First-principles data

Calculations on the (0001) surface of magnesium platinum boride Mg₃Pt₅B in P6₃/mcm with r2SCAN meta-GGA (remark: perhaps lowered by a distortion) yield a surface energy σ of 1.2 J/m^2.

Calculations on the (0001) surface of praseodymium palladium antimonide PrPdSb in P6₃/mmc with r2SCAN meta-GGA yield a surface energy σ of 1.2 J/m^2.

With r2SCAN meta-GGA, we obtain for the beta-WB(010) surface a surface energy σ of 2.6 J/m^2.

With r2SCAN meta-GGA, we obtain for the (10-13) surface of Pd5Pb in P6/mmm (remark: perhaps lowered by a distortion) a surface energy σ of 0.9 J/m^2.

With r2SCAN meta-GGA, we obtain for the CaAg₅BeAl₅Te₁₂(100) surface in C2 (remark: perhaps lowered by a distortion) a surface energy σ of 0.4 J/m^2.

Calculations on the (001) surface of tantalum nickel telluride Ta₃Ni₇Te₂ in P4̄m2 (no spin) with r2SCAN meta-GGA yield a surface energy σ of 0.1 J/m^2.

With r2SCAN meta-GGA, we obtain for the (311) surface of cobalt platinum boride Co₂Pt₆B in Fm3̄m a surface energy σ of 1.7 J/m^2.

Calculations on the (401) surface of titanium oxide Ti₅O₇ in C2/m with r2SCAN meta-GGA yield a surface energy σ of 1.1 J/m^2.